First-principles data

formula, symmetry, case, theory, ¹³C Fermi contact term a [MHz], ¹³C anisotropic hyperfine parameter b (A∥ = a + 2b) [MHz], spin density integrated over the atom's Voronoi cell [electrons], s contribution to the site's PAW-sphere spin magnetisation [electrons], local p-channel spin population (PAW-sphere projection) [electrons]
4H-SiC, P63mc, "vacancy of C next to interstitial H, 4H polytype, charge 0, spin 1/2, on the quasi-cubic site of C, about Cs symmetry, nucleus: C with 4 Si at 1.88 to 1.90 Å, 1.9 Å from the atom with the most spin", DFT-HSE06, 30.6, 4.32, 0.051, 0.005, 0.020